CuAl2 (copper dialuminide) in I4/mcm, (001) surface plane, outer planes as cut: Al4/Cu2/Al4/Cu2 at depths of 0.0/1.2/2.4/3.7 Å, axes: 6.0 × 6.0 × 4.9 Å / optB88-vdW//rev-vdW-DF2 (remark: not checked against measurements) / surface energy σ (at mid-range chemical potentials): 0.9 J/m^2
a free-standing (001) film of 7 cation layers cut from α-PbO2-type (Pbcn) TiO2, indexed on a 4.5 × 5.5 × 4.9 Å cell, bare / PBEsol on r²SCAN+rVV10 geometries (remark: not checked against measurements) / surface energy σ (mean of both faces): 1.2 J/m^2 / absolute vacuum-level difference between the two surfaces: 0.00 eV
unsupported 6-cation-layer (100) slab cleaved from ferroelectric o-HfO2 (Pca21), polar axis c, with 3 H2O taken up on each face per 25 Å² cell / PBEsol on r²SCAN+rVV10 geometries (remark: the same calculation in r2SCAN+rVV10 missed its lab check) / surface energy σ (mean of both faces, relative to the crystal and free H2O at 0 K): -0.6 J/m^2 / average adsorption energy E_ads per H2O molecule, referenced to the clean slab (negative if favourable): -1.168 eV
VSi2 (vanadium disilicide) in P6_222, (10-11) surface plane, outer planes as cut: VSi/V/VSi/Si at depths of 0.0/0.6/1.1/1.7 Å / optB88-vdW//rev-vdW-DF2 (remark: not checked against measurements) / surface energy σ (at mid-range chemical potentials): 2.6 J/m^2